Crystal; System; Theory; Remark; Result
Al2O3 on GaN(0001); "O atom (bonded to 3 Al at 1.77 to 1.99 Å; 2.5 Å from the defect's centre; 4.2 Å into the amorphous Al2O3 from the interface at the N face (000-1) of GaN) at interstitial H (charge -1; 4.2 Å into the amorphous Al2O3 from the interface at the Ga face (0001) of GaN) in a stack"; HSE06; "one small model of the interface; the glass has partly ordered"; ground-state intrinsic atomic orbital charge q_IAO of O -0.91 e
Rh(111) (clean); "band of the rock of CH3 bonded to Al and Rh (the lower in wavenumber of 2 such; one mode per cell) at the reacting site before the step Cl* + AlMe2* → AlMe2Cl (earlier: AlMe2Cl monomer dissociates at its bond to Cl), supercell cross-section 1.0 nm²"; r²SCAN+rVV10; not checked against measurements; surface-normal component of the infrared intensity per cell 0.9 km/mol
the aqueous oxidation of the Si-Ge bond of Si(GeH3)2(OH)-GeH3 (a cluster model of SiGe) by H2O2 with NH3; 3 further explicit waters, etchant at 1 mol/L, its parts already together, multistep oxidation; LC-ωPBE-D3(BJ)/SMD//B3LYP-D4; "this method missed its lab check; ωB97M-V's barriers for Ge and SiGe are far above those from measured etch rates"; "ΔG‡ at 25 °C (maximum rise in G from the reactants or any prior minimum) 83.2 kJ/mol; log10 of the pseudo-first-order Eyring rate constant per bond in s⁻¹ at 25 °C and 1 mol/L preassociated etchant -1.8"
N2O* → NO* + N* on EtCp-precovered Mo(110) (2.3 EtCp/nm²); cell cross-section 1.75 nm^2; harmonic transition-state theory on r²SCAN+rVV10//rev-vdW-DF2; "the same calculation in rev-vdW-DF2 missed its lab check on clean surfaces' barriers; an adsorbed state may be short-lived; it may split as it lands"; "lg(k_fwd/s⁻¹) at 200 °C 7.0; lg(k_fwd/s⁻¹) at 300 °C 8.1; lg(k_fwd/s⁻¹) at 400 °C 8.8"
polar orthorhombic (Pca21) HfO2 with Sc on 12.5% of the cation sites and W on 6.25% of the cation sites; stress-free, one quasi-random Hf26Sc4W2O64 cell, uniform polarization reversal through the tetragonal structure; r²SCAN+rVV10; the tetragonal structure is distorted; "average displacement of the anions with respect to the cations 0.549 Å; path-averaged effective charge of an anion -1.93 e"
GaAs(110) (clean surface); "O atom (in CH3O; bonded to C, and to Ga of the surface) of the adsorbed product of the step MeOH → OMe* + H* (MeOH dissociates at a bond to H), surface concentration Γ = 0.74 nm⁻²"; HSE06 ΔSCF on r²SCAN+rVV10 geometries; "its lab check passed, but had no case like this; the product may have lower forms"; O 1s core-level binding energy (CLBE, from the surface's pre-adsorption vacuum level, aligned to one measured peak) 535.05 eV
Ir(111) (clean); band of the C-C stretch of CH3 bonded to C (one mode per cell) at the reacting site before the step Et* + H* → C2H6 (earlier: C2H6 dissociates at a bond to H), supercell cross-section 1.0 nm²; r²SCAN+rVV10; not checked against measurements; surface-normal component of the infrared intensity per cell 1.6 km/mol
monoclinic HfO2; sulfur–lanthanum defect pair (S(O)–La(Hf)), charge 0, spin 1/2, on the O site with 3 Hf at a mean 2.08 Å, about C1 symmetry, nucleus: Hf with 6 O at 2.05 to 2.20 Å and 1 S at 2.49 Å, 2.49 Å from the atom with the most spin; DD-PBE0 on HSE06 geometries; "this charge is never the stable one; the isotropic part lacks core polarization"; "A_iso(¹⁷⁷Hf) -11.6 MHz; ¹⁷⁷Hf dipolar HFC A_dip (A∥ = A_iso + 2A_dip) -0.61 MHz"